First-principles data

KLiMnO2 (space group C2/m), at 300 K | r2SCAN+U | median speed of heat-carrying phonons along the lowest-κ direction: 1.7 km/s | median relaxation time τ of the heat carriers in the most thermally resistive direction: 3.9 ps
Y2HfO5 (space group Pnma), temp. 600 K | r2SCAN | median speed of heat-carrying phonons along the lowest-κ direction: 2.2 km/s | median relaxation time τ of the heat carriers in the most thermally resistive direction: 9.5 ps
LaCo3O6 (space group C2/m), at 300 K | r2SCAN+U | κ-weighted median phonon group velocity for transport along the most conductive direction: 3.5 km/s | median relaxation time τ of the heat carriers in the direction of maximum thermal conductivity: 7.4 ps
WTeSe (space group P-3m1), temp. 300 K | r2SCAN+rVV10 | median speed of heat-carrying phonons along the lowest-κ direction: 1.3 km/s | median relaxation time τ of the heat carriers in the most thermally resistive direction: 200 ps
SrWN3 (space group P1), temp. 300 K | r2SCAN | median speed of heat-carrying phonons along the lowest-κ direction: 1.9 km/s | median relaxation time τ of the heat carriers in the most thermally resistive direction: 14 ps
samarium oxybromide (space group P4/nmm), temp. 600 K | r2SCAN+rVV10 | κ-weighted median phonon group velocity for transport along the most conductive direction: 2.1 km/s | median relaxation time τ of the heat carriers in the direction of maximum thermal conductivity: 3.3 ps
SrCaGaGeN (space group P21/m), at 300 K | r2SCAN | median speed of heat-carrying phonons along the lowest-κ direction: 1.9 km/s | median relaxation time τ of the heat carriers in the most thermally resistive direction: 17 ps
Ho(SeO3)Cl (space group Pnma), temp. 300 K | r2SCAN | median speed of heat-carrying phonons along the lowest-κ direction: 1.5 km/s | median relaxation time τ of the heat carriers in the most thermally resistive direction: 9.4 ps
NiPt2Se6 (space group C2/m), at 600 K | r2SCAN+rVV10 | median speed of heat-carrying phonons along the lowest-κ direction: 0.91 km/s | median relaxation time τ of the heat carriers in the most thermally resistive direction: 28 ps
ZnAl4O7 (space group C2/c), temp. 300 K | r2SCAN | median speed of heat-carrying phonons along the lowest-κ direction: 2.5 km/s | median relaxation time τ of the heat carriers in the most thermally resistive direction: 7.9 ps
BaIn2Te2S2 (space group Cccm), at 300 K | r2SCAN+rVV10 | median speed of heat-carrying phonons along the lowest-κ direction: 1.2 km/s | median relaxation time τ of the heat carriers in the most thermally resistive direction: 16 ps
SrIn2SnO6 (space group R-3), temp. 600 K | r2SCAN | median speed of heat-carrying phonons along the lowest-κ direction: 1.8 km/s | median relaxation time τ of the heat carriers in the most thermally resistive direction: 8.1 ps